a 3-atom Mo cluster on Ru(0001), with a full layer of H in fcc hollows (energetically lowest form found, including reactive binding to the surface) was studied in r²SCAN+rVV10 (remark: this method missed its lab check; it reacts with the surface, and a lower structure may well be missing), where its island binding energy per atom with respect to well-separated adatoms (> 0 if bound) equals 1.54 eV, its energy per metal atom referenced to the bulk phase of the metal equals 0.98 eV and its average energy per atom needed to remove all atoms of the cluster from the surface to vacuum as free atoms equals 5.00 eV. Cu_5 on the α-cristobalite SiO₂(101) surface, surface Cl concentration 4.9 nm⁻² (best structure from the search, no reaction with the substrate) was studied in DFT (PBEsol) (remark: the same calculation in r2SCAN+rVV10 missed its lab check), where its island binding energy per atom with respect to well-separated adatoms (> 0 if bound) equals 1.99 eV, its energy per metal atom referenced to the bulk phase of the metal equals 1.92 eV and its average energy per atom needed to remove all atoms of the cluster from the surface to vacuum as free atoms equals 2.16 eV. copper cluster (n = 6) on a bare TiN(100) substrate (best structure from the search, no reaction with the substrate) was studied in DFT (PBEsol) (remark: the same calculation in r2SCAN+rVV10 missed its lab check), where its island binding energy per atom with respect to well-separated adatoms (> 0 if bound) equals 1.14 eV, its E_(N−1) + E1 − EN (adsorbed clusters and isolated adatom) equals 1.49 eV, its energy per metal atom referenced to the bulk phase of the metal equals 1.02 eV, its average energy per atom needed to remove all atoms of the cluster from the surface to vacuum as free atoms equals 3.06 eV, its ΔE of fission into supported clusters of size 4 and 2 equals 2.07 eV and its ΔE of fission into supported clusters of size 3 and 3 equals 2.51 eV. Ag5/MoS₂ monolayer, freestanding, with 1 in 16 top S atoms vacant (best structure from the search, no reaction with the substrate) was studied in rev-vdW-DF2 (remark: the same calculation in r2SCAN+rVV10 missed its lab check; each separated part has a vacancy of its own), where its island binding energy per atom with respect to well-separated adatoms (> 0 if bound) equals -0.44 eV, its E_(N−1) + E1 − EN (adsorbed clusters and isolated adatom) equals -0.49 eV and its ΔE of fission into supported clusters of size 3 and 2 equals 0.00 eV. Within DFT (PBEsol), a 2-atom Ti cluster on Si(100)-(2×1), with one H on each dimer atom (lowest form found, including any reaction with the surface) (remark: the same calculation in r2SCAN+rVV10 missed its lab check; an atom lies within the surface; includes the cost of raising sunken adatoms to the surface; it reacts with the surface, and a lower structure may well be missing) is found to have an island binding energy per atom with respect to well-separated adatoms (> 0 if bound) of 0.58 eV. Within DFT (PBEsol), Pd_5 cluster on hydroxylated α-Al₂O₃(0001) with 15.3 bridging OH groups per nm² (best structure from the search, no reaction with the substrate) (remark: the same calculation in r2SCAN+rVV10 missed its lab check) is found to have an island binding energy per atom with respect to well-separated adatoms (> 0 if bound) of 1.17 eV, an energy per metal atom referenced to the bulk phase of the metal of 1.94 eV, an average energy per atom needed to remove all atoms of the cluster from the surface to vacuum as free atoms of 2.50 eV and a ΔE of fission into supported clusters of size 3 and 2 of 3.48 eV. Within RPBE, a 2-atom Mg cluster on bare cubic TaN(100), distorted (lowest form found, unreacted with the surface) (remark: the same calculation in r2SCAN+rVV10 missed its lab check; a soft, vacancy-free slab, unlike the real crystal) is found to have an island binding energy per atom with respect to well-separated adatoms (> 0 if bound) of 0.26 eV, an E_(N−1) + E1 − EN (adsorbed clusters and isolated adatom) of 0.52 eV, an energy per metal atom referenced to the bulk phase of the metal of 0.39 eV and an average energy per atom needed to remove all atoms of the cluster from the surface to vacuum as free atoms of 0.94 eV. Within rev-vdW-DF2, Ni_6/ML-WSe₂ (ML = monolayer) (best structure from the search, no reaction with the substrate) (remark: the same calculation in r2SCAN+rVV10 missed its lab check) is found to have an island binding energy per atom with respect to well-separated adatoms (> 0 if bound) of 0.31 eV and an energy per metal atom referenced to the bulk phase of the metal of 1.78 eV.